First-principles data

Crystal & Symmetry & Case & Functional & Remark & Result \\
\hline
NiHfSi & Pnma, orthorhombic & at the r2SCAN equilibrium geometry, lattice constants ordered b < a < c & HSE06 hybrid DFT & its Fermi surface is small, so slight doping could change this greatly & ballistic conductance per area (across the (001) plane) 0.0423 ×10¹⁵ S/m²; ballistic conductance per area (across the (100) plane) 0.0387 ×10¹⁵ S/m²; ballistic conductance per area (across the (010) plane) 0.0605 ×10¹⁵ S/m²; ballistic conductance per area (across the (110) plane) 0.0575 ×10¹⁵ S/m²; ballistic conductance per area (across the (101) plane) 0.0434 ×10¹⁵ S/m²; ballistic conductance per area (across the (011) plane) 0.0580 ×10¹⁵ S/m² \\
fluorite-type Ga2Au & - & crystal structure from r2SCAN & DFT (PBEsol) & - & ballistic conductance per area (across the (001) plane) 0.707 ×10¹⁵ S/m²; ballistic conductance per area (across the (110) plane) 0.728 ×10¹⁵ S/m²; ballistic conductance per area (across the (111) plane) 0.753 ×10¹⁵ S/m² \\